DFT results

- subsurface interstitial N under the Mo/Si-terminated tetragonal MoSi2(110) surface, the most weakly bound atom of an adsorbed layer of 5.6 N atoms/nm² (3 per cell), with the others left on the surface, most stable site 2.15 to 4.3 Å deep: rev-vdW-DF2 signed vertical distance of N above the clean slab's top atoms -2.71 Å, shortest N–Si distance 1.78 Å, shortest N–Mo distance 2.00 Å, d(N–N) to the nearest other atom of the adlayer 4.37 Å, AIM atomic charge q_N -1.91 e
- tetragonal SrTiO3 [I4/mcm], Cr on Ti's site, charge -1, spin 3/2, about C1 symmetry, nucleus: Cr with 6 O at 1.97 to 1.99 Å, part of the defect and with the most spin: PBEsol on HSE06 geometries (remark: transition-metal guests' couplings missed their lab check; some of the distortion may be the host's own; its structure isn't quite that of the measured centre; the orbital term is left out, and may be large) isotropic ⁵³Cr hyperfine coupling constant 25.5 MHz, ⁵³Cr dipolar hyperfine coupling A_dip (A∥ = A_iso + 2A_dip) -0.08 MHz
- ferroelectric orthorhombic hafnium dioxide, substitutional nitrogen impurity at the oxygen site, 4-coordinate O site, mean O–Hf bond length 2.18 Å, spin-only moments 1 μB (charge 0) and 0 μB (charge -1), charge 0 in a higher-lying local minimum: DD-r2SCAN (remark: such values missed their lab check) Franck–Condon shift d_FC in charge state 0, from the geometry of charge state -1 1.22 eV, Huang–Rhys factor on the q = 0 potential energy surface, starting from the q = -1 structure 38, effective harmonic phonon energy of the q = 0 potential energy curve in the 0/-1 configuration coordinate diagram 27 meV, Franck–Condon shift d_FC in charge state -1, from the geometry of charge state 0 1.34 eV, Huang–Rhys factor on the q = -1 potential energy surface, starting from the q = 0 structure 40, effective harmonic phonon energy of the q = -1 potential energy curve in the 0/-1 configuration coordinate diagram 29 meV
- amorphous In-Ga oxide (In:Ga = 3:1), Ga atom (bonded to 5 O; 3.44 Å from the defect) at interstitial H (charge -1; as a hydroxyl; nearest metals Ga at 2.3 Å, Ga at 2.4 Å, In at 2.8 Å, In at 3.0 Å and In at 3.1 Å): HSE06 on r2SCAN geometries (remark: such values missed their lab check; a learned potential made the glass; it may ionize in a larger cell; metals trap two of the electrons, and in HSE06 such forms are almost never as stable as charge +1) ⁷¹Ga NMR quadrupolar coupling parameter C_Q 11.7 MHz